Computed values

Task: estimate the PBEsol ΔSCF on r²SCAN+rVV10 geometries result for a surface Hf atom (bonded to 5 O, and to Cl of the adsorbate; 0.7 Å below the adsorbate-free surface's top heavy atom) beside reacted TaCl5 (split into Cl4Ta (on Hf and O) and Cl (on Hf)) on bare monoclinic HfO2(001) (coverage 0.95 per nm²) (remark: its lab check passed, but had no case like this; the surface is metastable, as it has a lower form; other products may be lower; less sure for a transition metal in a compound).
Answer: core-level Hf 4f7/2 binding-energy shift (relative to the substrate's own line) 0.19 eV